CsCl-type CoSi (Pm-3m)
functional: DFT (PBE)
density of states within about 0.2 eV of the Fermi energy: 0.830 states/eV per atom
Fermi velocity averaged over the Fermi surface: 2.490 10⁵ m/s
spin polarisation near the Fermi level: -57.83 %
maximum atom-resolved spin moment: 0.603 Bohr magnetons